1. La3Cu2S6 (I4/mmm): r²SCAN interband ε2 (3 eV) 5.7, interband ε2 (5 eV) 11
2. Rb2IBr8 (P-1): r²SCAN+rVV10 net moment 0.00 μB per atom